Fe_4 on NH-terminated TiN(111), NH filling every site of the next N layer (lowest-energy non-flat-lying structure) was studied in r²SCAN+rVV10 (remark: its magnetic state differs between methods; an idealized termination), where its shortest Fe-Fe distance within the cluster equals 2.39 Å, its shortest distance to a surface N atom equals 1.97 Å, its net Bader charge on the cluster equals 1.93 e, its net Hirshfeld spin moment on the cluster equals 12.2 μB and its adhesion energy against the free cluster frozen in this shape (positive if bound) equals 4.95 eV.
ReF6 + CH3CH(CH3)OH → Re(CH3CH(CH3)O)F5 + HF (protonolysis, gas phase) was studied in PBE0-D3(BJ)//ωB97X-D3(BJ) (remark: the same calculation in ωB97M-V missed its lab check on transition metals' reaction enthalpies; strong spin-orbit coupling is left out), where its reaction enthalpy at 298 K equals -59.6 kJ/mol.
Within harmonic transition-state theory on RPBE//rev-vdW-DF2, RhCl3* + H* → RhCl2* + HCl* over Rh(111) at an H precoverage of 11.9 per nm² (in-plane cell area 1.01 nm²) (remark: the barrier may be too high, as the path starts above the reactants' lowest state; the barrier may be too low, as DFT didn't follow the whole path; DFT didn't follow the whole path; may be too fast, as any rise to the separated fragments isn't counted) is found to have a log10 of the forward rate constant in s⁻¹ (200 °C, per site at unit coverages) of -1.5, a log10 of the forward rate constant in s⁻¹ (300 °C, per site at unit coverages) of 1.1 and a log10 of the forward rate constant in s⁻¹ (400 °C, per site at unit coverages) of 3.0.
An ordered monolayer of the carboxylic acid C12H22O2 (R-COOH → RCOO* + H*, R = undec-10-enyl, H* on a surface anion) on clean rutile TiO2(110) slab (areal density 3.49 nm⁻², 2-molecule supercell) was studied in optB88-vdW on rev-vdW-DF2 geometries (remark: this kind of calculation missed its lab check; sensitive to the slab's thickness; such changes were mostly too negative; protons moved, so the layer isn't quite the equation's product), where its change in work function on coating (the step in the vacuum level, with no band bending) equals -1.42 eV.
The band of the skeletal bend at CH bonded to two C and O (mixed with the rock of CH3 bonded to C; skeletal bend at Hf bonded to two Cl and three O; 2 modes per cell) at the reacting site after the step O-HfCl3* + iPrOH → O-HfCl2(OiPr)* + HCl (earlier: HfCl4 binds at O-H and loses Cl as HCl) on α-cristobalite SiO2(101) with a single-silanol density of 4.9 nm⁻² (in-plane cell area of 1.6 nm²) was studied in DFT-PBEsol (remark: not checked against measurements; another conformer than in r2SCAN+rVV10; the product may have lower forms), where its infrared intensity (per cell, field normal to the surface) equals 7.3 km/mol.
A Zn atom (bonded to 4 O; 3.75 Å from the defect) at interstitial H (charge +1; as a hydroxyl; nearest metals Ga at 2.3 Å, Ga at 2.4 Å, Zn at 2.5 Å, Zn at 2.9 Å and Ga at 3.1 Å) in a-In–Ga–Zn–O with cation ratio In:Ga:Zn = 1:3:2 was studied in HSE06 on r²SCAN geometries (remark: such values missed their lab check; a learned potential made the glass; includes a lasting rearrangement of the glass), where its quadrupole coupling C_Q of ⁶⁷Zn equals 12.2 MHz.
Within transition-state theory on RPBE with PBEsol's prefactor, an individual Mo adatom on Ti(0001) at +3% (tensile) in-plane biaxial strain (remark: not checked against measurements; functionals disagree on its spin; only a scale, as the barrier is under 3 kT) is found to have a rate per path of hopping in the easiest direction (400 °C) of 1.4e+11 s⁻¹.
Within ωB97M-V/SMD//B3LYP-D4 with no outer waters, the aqueous conversion of [Fe(C6H15NO3)(H2O)5]³⁺ (octahedral, sextet, ligand bound by 1 alcohol O, protonated at alcohol O ×2 and amine N) to [Fe(C6H15NO3)(H2O)4]³⁺ (octahedral, sextet, ligand bound by 1 alcohol O and 1 alcohol OH, protonated at alcohol O, amine N and coordinated alcohol O) (balanced by liquid water; ligand, in any protonation state: triethanolamine) (remark: not checked against measurements) is found to have a standard Gibbs energy change at 25 °C of 15.6 kJ/mol.